formula; space group; system; experiment; method; remark; result
HfZr6N7; C2/m; neutral O interstitial, 28-atom cell; -; r2SCAN meta-GGA; -; largest displacement of a host atom 0.296 angstrom
(001) beta-FeB surface; Pnma, #62; 7.9 Å film; FeB (Pnma): work function 3.6 eV; BLYP; -; electron work function 4.43 eV
Al3PtCo2; -; (110) surface slab, about 8 Å thick (on the ordered crystal's own axes), with Ga for the outermost Al; -; HSE06 hybrid DFT; -; net magnetic moment μ 0.41 Bohr magnetons per atom
(10-10) PtTe surface; P63/mmc, #194; 14.6 Å film; -; DFT (PBEsol); -; E_surf 0.52 J/m²
Sn2O3; -; antimony on the tin site (6-fold site) in a sheet, 1 in 12; -; r²SCAN+D3(BJ)-ATM; doubtful; CBM depth below vacuum 3.88 eV
TiPdSi; Pnma; Zr substituting for Ti, 1 in 8; -; r2SCAN meta-GGA; -; energy of substitution -0.36 eV
TiSi; C2/c; -; -; AM05; -; density of states within about 0.4 eV of the Fermi energy 0.469 states/eV per atom
Pd3Ca2Si; R-3m, #166; germanium on the silicon site, 1 in 4; -; DFT (PBEsol); -; density of states within about 0.4 eV of the Fermi energy 0.370 states/eV per atom
ZrSc5Sb6; C2/m, #12; neutral scandium monovacancy (site 3 of 3), 48-atom cell, from the pure elements; -; HSE06 hybrid DFT; doubtful: it includes the strain energy of another functional's geometry; formation enthalpy 2.97 eV
In5CuPd6; C2/m, #12; -; -; HSE06 hybrid DFT; -; density of states within about 0.4 eV of the Fermi energy 0.306 states/eV per atom
Ga3NiLa; I-4m2, #119; -; -; r2SCAN meta-GGA; -; E_f -0.60 eV atom⁻¹
CoPtF6; P-31c; Cr substituting for Co, 25% Cr; -; r2SCAN meta-GGA; -; "net magnetic moment of the simulation cell (spin only) 11 μB; highest spin magnetic moment among all atomic sites 2.687 μB"